* (101) surface of α-cristobalite SiO₂ with 4.9 Q³ silanols per nm², reaction La-O-H* + SiH(NMe2)3 → La-O-SiH(NMe2)2* + HNMe2 (next cycle's ligand exchange; following O-H* + LaCp3 → O-La(C5H5)2* + CpH and then O-La(C5H5)2* + H2O → O-La(C5H5)(OH)* + CpH and then O-La(C5H5)(OH)* + H2O → O-La(OH)2* + CpH; the grafted La is bonded to two O and two OH of the surface), 1.63 nm² supercell: transition-state theory on HSE06-D3(BJ)//r²SCAN+rVV10 (remark: r2SCAN+rVV10 missed its lab check on barriers; a higher saddle may lie on the way; the reference surface relaxed to a lower form; the starting fragment isn't quite the equation's) base-10 logarithm of the forward reaction rate constant (s⁻¹) from the adsorbed complex at 100 °C 4.6, base-10 logarithm of the forward reaction rate constant (s⁻¹) from the adsorbed complex at 200 °C 6.3, base-10 logarithm of the forward reaction rate constant (s⁻¹) from the adsorbed complex at 300 °C 7.4, base-10 logarithm of the forward reaction rate constant (s⁻¹) from the adsorbed complex at 400 °C 8.2
* β-Si₃N₄(0001) with respective NH₂ and NH surface densities of 6.0 and 6.0 nm⁻², reaction N-SiMe(NMe2)2* + NH3 → N-SiMe(NH2)(NMe2)* + HNMe2 (co-reactant's ligand exchange; following N-H* + SiMe(NMe2)3 → N-SiMe(NMe2)2* + HNMe2; the grafted Si is bonded to one NH of the surface), 1.50 nm² supercell: transition-state theory on r²SCAN+rVV10 (remark: this method missed its lab check on barriers) base-10 logarithm of the forward reaction rate constant (s⁻¹) from the adsorbed complex at 300 °C -3.0, base-10 logarithm of the forward reaction rate constant (s⁻¹) from the adsorbed complex at 400 °C -1.0